DFT results

Compound, Symmetry, Functional, Result
orthorhombic In₆Mn₆Y, Imm2, r2SCAN, largest local spin moment inside an integration sphere 3.84 Bohr magnetons; energy difference E_non-AM − EAM between the most stable non-altermagnetic and altermagnetic orders -34 meV per magnetic atom
cubic Al₁₇Cr₁₂, I-43m, r2SCAN, largest local spin moment inside an integration sphere 2.58 Bohr magnetons; average spin splitting in the highest 1 eV of occupied states 0.035 eV; mean spin splitting ⟨ΔEs⟩ of the empty bands (lowest 1 eV) 0.039 eV; energy difference E_non-AM − EAM between the most stable non-altermagnetic and altermagnetic orders 0.4 meV per magnetic atom